Calculated properties

Crystal; Space group; System; observed; Theory; Remark; Result
PdRh4; Immm, orthorhombic; -; -; DFT-r2SCAN; -; "lattice parameter along the a axis 2.703 angstrom; b 3.811 angstrom; cell parameter along the c axis 13.54 angstrom; crystallographic density Dx 12.34 g/cm3; mean nearest-neighbour distance 2.668 angstrom; smallest interatomic separation 2.660 angstrom"
YScIn2N4; P4mm; -; -; DFT-r2SCAN; doubtful; directionally averaged hole effective mass (harmonic mean) 0.752 m0
MoSrF6; R-3, rhombohedral; -; -; GAM; doubtful: it includes the strain energy of another functional's geometry; heat of formation -3.00 eV per atom
NiAs-type MgTe; P63/mmc; V substituting for Mg, 1 in 36; -; N12; -; "total spin moment per cell 3 μ_B; largest on-site spin moment 2.477 μ_B"
Pt3CaB; P-6m2, hexagonal; neutral Pt-on-B antisite defect (Pt_B), simulation box of 30 atoms; -; DFT-HSE06; -; density of states N(E) averaged over approximately EF ± 0.4 eV 0.239 states/eV per atom
Li2TlI3; P-4m2; -; -; HISS; -; calculated band gap 3.91 eV
Ni3Rh; -; thin film exposing the (100) face, thickness ≈ 8 Å, indexed as {0001} in the underlying hexagonal cell, Pd substituted for the outermost Ni; -; MGGAC; -; E_vac − EF 5.15 eV
Rh3TiZr2; Immm, orthorhombic; (001) face, 14.6-Å-thick slab; -; DFT-PBEsol; -; density of states N(E) averaged over approximately EF ± 0.2 eV 0.577 states/eV per atom
chalcopyrite cadmium tin phosphide; I-42d, tetragonal; W incorporated on the Sn sublattice (W_Sn), substituted fraction x = 1/8; -; DFT-r2SCAN; -; ΔE_sub 1.52 eV
tetragonal chromium monoboride; I41/amd, tetragonal; (100) face, 4.3-Å-thick slab; -; DFT-r2SCAN; doubtful: it includes the strain energy of another functional's geometry; surface formation energy 3.88 J/m2
D024 Pt3Ti; -; Ge incorporated on the Ti sublattice (Ge_Ti) (site 2 of 2), substituted fraction x = 1/12; -; optB88-vdW; -; density of states N(E) averaged over approximately EF ± 0.4 eV 0.540 states/eV per atom
RhSbS; P213, cubic; (001) face, 9.0-Å-thick slab; -; sX-LDA; -; calculated band gap 0.39 eV
Ni2HfSi2; I4/mmm, tetragonal; Ge incorporated on the Si sublattice (Ge_Si), substituted fraction x = 1/18; -; DFT-PBEsol; -; ΔE_sub 0.74 eV
Al4Pd3Ca2Ge; P-4m2, tetragonal; Si incorporated on the Al sublattice (Si_Al) (site 3 of 3), doped with 12.5% silicon; -; DFT-HSE06; -; density of states N(E) averaged over approximately EF ± 0.4 eV 0.361 states/eV per atom
millerite (nickel monosulfide); -; -; a = 9.616, c = 3.152 Å (millerite, 298 K, X-ray diffraction), density = 5.5 g/cm³ (millerite, specific gravity); DFT-r2SCAN; -; "lattice parameter along the a axis 9.504 angstrom; cell parameter along the c axis 3.125 angstrom; crystallographic density Dx 5.549 g/cm3; mean nearest-neighbour distance 2.246 angstrom; smallest interatomic separation 2.246 angstrom"
SnSr4O6; R-3c, rhombohedral; In incorporated on the Sn sublattice (In_Sn), substituted fraction x = 1/4; -; DFT-r2SCAN; -; "lattice parameter along the a axis 9.898 angstrom; cell parameter along the c axis 12.06 angstrom; mean distance between the dopant and its 6 nearest neighbours 2.176 angstrom; lattice volume change on a per-atom basis 0.245 %"
BiGaSr; Pnma, orthorhombic; neutral Bi vacancy (V_Bi), supercell size: 24 atoms, reference: pure elements; -; r²SCAN+SOC; doubtful: it includes the strain energy of another functional's geometry; defect formation energy 1.74 eV
Al3B5N5P3; P1, triclinic; -; -; sX-LDA; -; "calculated widest DOS gap near the Fermi level EF 1.207 eV; calculated highest occupied to lowest unoccupied eigenvalue gap 1.207 eV"
Mg3BN3; P4/mmm; Cu substituting for B, 1 in 8; -; SCAN0; doubtful: a hybrid seldom loses a moment, so this one has probably kept a false state from its start; "calculated widest DOS gap near the Fermi level EF 2.535 eV; calculated highest occupied to lowest unoccupied eigenvalue gap 0.000 eV; total spin moment per cell 0.000 μ_B; largest on-site spin moment 0.000 μ_B"
Zn4CdO5; I-4, tetragonal; -; -; SCAN; -; "threshold energy for strong absorption (10 per micrometer) 2.530 eV; optical reflectance for 589 nm light 13.19 %; optical constant n at 589 nm 2.051; absorption index k at 589 nm 0.378; optical constant n at 193 nm 1.976; absorption index k at 193 nm 0.520"
Ir2Fe; C2/m, monoclinic; -; -; HSE12s; not the ground state; net magnetic moment μ 1.44 μ_B/atom
Ba2CoAgN; P4/mmm; neutral Ag vacancy, 30-atom cell, from the pure elements; -; r²SCAN+rVV10; -; defect formation energy 0.30 eV
InAg4Au; Cmmm, orthorhombic; (010) face, 12.5-Å-thick slab; -; DFT-r2SCAN; -; surface formation energy 1.09 J/m2
rock-salt CrN; Fm-3m; (001) surface, 6.1 Å film; -; PBEsol+SOC; "not the ground state; doubtful: it includes the strain energy of another functional's geometry"; surface formation energy 1.48 J/m2